First-principles data

At the PBEsol level, the (100) face of YIr$_4$Ge$_6$ [I-42m, #121] (9.9 Å thin film) shows a D(E) averaged from about 0.2 eV below to about 0.2 eV above E$_F$ of 0.415 states/eV per atom.

At the PET-OMat-S (machine-learned potential) level, Ge substituting for Ga in Y2PdGa [P4/mmm] (1 in 8) shows an energy of substitution of -0.20 eV.